DFT results

* quartz-type GaPO4: DFT-PBE static dielectric constant ε_0 5.8; vs measured: static permittivity 6.1 (alpha-quartz type, single crystal, in the basal plane, 298 K, unclamped, at 1 kHz)
* anatase-type SnO2, (001) in-plane biaxial strain of +1.2%: DFT-PBEsol static dielectric constant ε_0 9.9; vs measured: unstrained SnO2 (P42/mnm): static permittivity 9 (ceramic)
* SrC2-II (C2/c), ε_[001] = -1%, uniaxial: DFT-PBE static dielectric constant ε_0 9.4
* delafossite YCuO2 (R-3m), -0.5% uniaxial strain along [0001]: DFT-PBEsol static dielectric constant ε_0 10.9
* CuAsPCl (P3m1): PBE+D3(BJ) (remark: doubtful) static dielectric constant ε_0 25.4
* ordered ZnS0.5Se0.5 (P3m1), +2.4% biaxial (0001) strain at constant perpendicular cell length: DFT-PBEsol (remark: doubtful) static dielectric constant ε_0 10.4
* B2 CsCl: DFT-PBEsol static dielectric constant ε_0 8.4; vs measured: static permittivity 7.2 (table mostly at 300 K)
* barium zirconium tin oxide Ba2ZrSnO6 (P4/mmm), (110) in-plane biaxial strain of +1.2%: DFT-PBEsol static dielectric constant ε_0 34.3
* ordered Cd0.25Zn0.75S0.75Se0.25 (Cm), +1.6% biaxial (001) strain at constant perpendicular cell length: DFT-r2SCAN static dielectric constant ε_0 9.3
* perovskite KMgF3 (Pm-3m): DFT-PBEsol static dielectric constant ε_0 6.8; vs measured: static permittivity 5.98
* gallium aluminum phosphide Ga2AlP3 (Imm2), [001]–[100] shear strain: +2.25%: DFT-PBE static dielectric constant ε_0 12.0
* SbTaC2 (R3m): PBE+D3(BJ) static dielectric constant ε_0 14.9
* eitelite Na2MgC2O6: DFT-PBE static dielectric constant ε_0 7.7
* α-BiB3O6: DFT-r2SCAN static dielectric constant ε_0 8.6; vs measured: static permittivity 12 (α, single crystal, 298 K, eps11 component, constant stress, impedance method)
* ordered Hf0.25Zr0.25Ti0.5O2 (Cm), ε_[010] = -3%, uniaxial: DFT-PBEsol static dielectric constant ε_0 18.4
* hexagonal CsMgCl3, ε_[0001] = -0.75%, uniaxial: DFT-PBE static dielectric constant ε_0 8.8